Calculated properties

Task: estimate the DD-PBE0 result for F_O in amorphous In-Ga-Zn-O (In:Ga:Zn = 3:1:1) (O site, originally CN = 4 with r(O–In) = 2.10, 2.18, 2.23, 2.40 Å) (remark: a learned potential made the glass; not checked against measurements; one site in one model).
Answer: transition level below conduction band (+1/-1) -0.92 eV

Q: What does DFT (r2SCAN) give for an O atom (bonded to 4 In; 2.76 Å from the defect) at an O vacancy holding one H (charge +1; as H on metal; the missing O was bonded to 3 In; nearest metals In at 2.0 Å, In at 2.2 Å, In at 2.5 Å, In at 3.2 Å and In at 3.7 Å) in In<sub>2</sub>O<sub>3</sub> with an amorphous structure (remark: not checked against measurements; a learned potential made the glass; without the cell's charged background, about 0.2 eV higher per unit of positive charge; with the core hole its sign may differ)?
A: The initial-state O 1s binding-energy shift (relative to its element's mean in the defect-free film) is 0.19 eV and the initial-state O 1s binding-energy shift (relative to the same atom without the defect) is 0.14 eV.

Task: estimate the PBE0-D3(BJ)/SMD//B3LYP-D4 with no outer waters result for the aqueous conversion of [Ca(NO3)(H2O)6]⁺ (distorted dodecahedral, singlet, ligand bound by 2 O) to [Ca(NO3)(H2O)7]⁺ (dodecahedral, singlet, ligand bound by 1 O) (balanced by liquid water; ligand, in any protonation state: nitrate) (remark: not checked against measurements).
Answer: standard Gibbs energy change at 25 °C 9.9 kJ/mol

Task: estimate the r2SCAN ΔSCF on r2SCAN+rVV10 geometries result for a Y atom (in Cl3H2HfO2Y; bonded to 2 O, and to 4 O of the surface) of the adsorbed product of the step Y-O-H* + HfCl4 → Y-O-HfCl3* + HCl (earlier: YCp3 binds at O-H and loses Cp as CpH, then H2O replaces the grafted group's Cp with OH, releasing CpH (twice)) on α-cristobalite SiO<sub>2</sub>(101) with 4.9 Q³ silanols/nm² (0.61 nm⁻² coverage) (remark: not checked against measurements; one OH had gained or lost an atom beforehand, which the equation doesn't show; the product may have lower forms; less sure for a transition metal in a compound).
Answer: core-level Y 3d5/2 binding-energy shift (relative to Y bonded to 15 C in gaseous YCp3) 0.84 eV, initial-state part of the Y 3d5/2 shift (relative to Y bonded to 15 C in gaseous YCp3) 0.41 eV and final-state (screening) part of the Y 3d5/2 shift (relative to Y bonded to 15 C in gaseous YCp3) 0.43 eV

Task: estimate the r2SCAN+rVV10 result for an m-Hf<sub>0.5</sub>Zr<sub>0.5</sub>O<sub>2</sub> (011) slab in vacuum (P21/c, 8 cation layers) (interleaved Hf and Zr planes, each face modified by 2 replacement(s) of one O with 2 F per 38 Å² cell) (remark: the same calculation in HSE06 missed its lab check; the k-mesh can miss a band edge).
Answer: ionisation energy (from the bulk band edge, mean of both faces) 9.66 eV

Task: estimate the DFT (PBEsol) result for rutile TiO<sub>2</sub> with 1 Ti replaced by Ge in a supercell of 8 formula units ((001) film at +2% biaxial strain, space group P1, the ideal rutile cell's axes a ≤ b, single domain at 0 K and fixed strain) (remark: the same calculation in r2SCAN+rVV10 missed its lab check; functionals disagree on whether it's polar; the cell is polar, so this may be a frozen ferroelectric's response; undoped rutile TiO2 comes out much too soft).
Answer: permittivity between fields of ±1 MV/cm (normal to the film) 190, polarization induced by 1 MV/cm (normal to the film, in the stiffer sense) 16.28 μC/cm² and energy density stored at 1 MV/cm (normal to the film, in the stiffer sense) 7.43 J/cm³

Q: What does ωB97X-D3(BJ) give for the reactant complex of the gas-phase abstraction Ir(MeCp)(chd) + CH3 → Ir(cyclo[C(CH2)CHCHCHCH])(chd) + CH4 (doublet; chd: 1,3-cyclohexadiene)?
A: The entropy at 298 K and 1 bar relative to the separated reactants is -104.1 J/(mol K), the total Hirshfeld charge on the first reactant's atoms is 0.00 e and the net spin population on the first reactant's atoms is 0.02.

Task: estimate the r2SCAN+rVV10 result for a shorted capacitor of tetragonal (P4mm) BaTiO3 (001) between Rh-ended RhAl(001) electrodes (17 cation planes thick, ending in BaO, CsCl-type RhAl strained to fit the film, abrupt single-domain model) (remark: not checked against measurements; the electrode is strained by up to 5.7%).
Answer: out-of-plane zero-field polarization of the structure in the film's middle 35.1 μC/cm², electric displacement field in the film's middle 35.1 μC/cm² and out-of-plane strain in the film's middle (relative to the bulk at the same in-plane lattice) 0.1 %

Task: estimate the transition-state theory on optB88-vdW//r2SCAN+rVV10 (no better than guessing on published processes) result for the initial uptake of PH3 with no inhibitor on bare Si(100), with buckled dimers (p(2×2)) versus amorphous Al2O3 with 7.2 OH per nm² (precursor at 10 Pa) (remark: r2SCAN+rVV10 missed its lab check on sticking probabilities; first steps on ideal surfaces, not a film's selectivity; one patch of a glass that a learned potential made; the limits are for a further step that takes 1 s or no time; the slab has a lower form; this approach missed its lab check on selectivity; uptake on bare Si may be too low).
Answer: lower limit of log10 of the uptake rate on bare Si over that on Al2O3 (400 °C) 7.5, lower limit of log10 of the uptake rate on bare Si over that on Al2O3 (500 °C) 4.8, lower limit of log10 of the uptake rate on bare Si over that on Al2O3 (600 °C) 2.7, upper limit of log10 of the uptake rate on bare Si over that on Al2O3 (400 °C) 17.3, upper limit of log10 of the uptake rate on bare Si over that on Al2O3 (500 °C) 15.9 and upper limit of log10 of the uptake rate on bare Si over that on Al2O3 (600 °C) 14.4

Q: What does DFT (PBEsol) give for LaPt [Cmcm] (remark: not checked against measurements)?
A: The product ρλ of resistivity and mean free path (constant mean free path, along a) is 11.3 ×10⁻¹⁶ Ω m², the product ρλ of resistivity and mean free path (constant mean free path, along b) is 15.4 ×10⁻¹⁶ Ω m², the product ρλ of resistivity and mean free path (constant mean free path, along c) is 8.35 ×10⁻¹⁶ Ω m² and the product ρλ of resistivity and mean free path (constant mean free path, averaged over directions) is 11.0 ×10⁻¹⁶ Ω m².

Q: What does rev-vdW-DF2//r2SCAN+rVV10 give for the reaction Hf* + 4 Cl* + 2 N2H4(g) → Hf vacancy + HfCl4(N2H4)2(g) at a top Hf atom (originally bonded to 4 O and 3 Cl) on chlorinated monoclinic HfO2(-111), with 9.2 Cl per nm² (1.31 nm² cell) (remark: not checked against measurements; includes the strain of a crowded layer; may include a rearrangement of the surface)?
A: The overall reaction energy per atom removed is -1.26 eV.

Task: estimate the r2SCAN-D4//ωB97X-D3(BJ) result for the gas-phase dissociative electron attachment e⁻ + HfCl3(OCH2CF3) → HfCl2(OCH2CF3)⁻ + Cl (remark: not checked against measurements).
Answer: thermochemical threshold energy at 0 K 4.28 eV

Task: estimate the B2GP-PLYP-D3(BJ)//ωB97X-D3(BJ) result for the reaction Ge(O)H(g) + e⁻ → GeH⁺(g) + O⁻(g) + e⁻ (remark: not checked against measurements).
Answer: thermochemical threshold energy at 0 K 10.82 eV

Q: What does DFT (PBEsol) give for Si substituting for Ti at the metastable form of the coincidence interface of C54 TiSi2(001) with N-terminated TiN(111) (one antisite defect in every 1.38 nm², 7:19 surface cells coincident, 4.2° twist, TiN lattice strained by -3.1% and -3.6%, axes ordered from a (shortest) to c (longest)) (remark: the same calculation in r2SCAN missed its lab check; an idealized interface, with no sites tried inside the TiN; the clean interface may be only metastable; the fracture surfaces are metastable; the conductor would break within itself first)?
A: The Rice-Wang change in the work of separation per antisite atom (negative if embrittling) (antisite atom on the TiSi2 fracture surface) is -1.83 eV.

Q: What does r2SCAN+rVV10 give for Pd adatom on a free-standing 1T-ZrS<sub>2</sub> monolayer with a nearest-neighbour S divacancy across the layer, one vacancy in the top and one in the bottom face (at the saddle point for penetration through the sheet) (remark: the spin state depends on the k-mesh)?
A: The Hirshfeld moment of Pd is 0.02 μB and the net spin moment is 0 μB.

Q: What does r2SCAN+rVV10//rev-vdW-DF2 give for CF2O adsorbed on Mo(110) (remark: the same calculation in rev-vdW-DF2 missed its lab check on binding energies; some starts fell apart, so it may be short-lived)?
A: The harmonic free energy of adsorption at 10 Pa (200 °C) is -0.46 eV, the harmonic free energy of adsorption at 10 Pa (300 °C) is -0.20 eV and the harmonic free energy of adsorption at 10 Pa (400 °C) is 0.05 eV.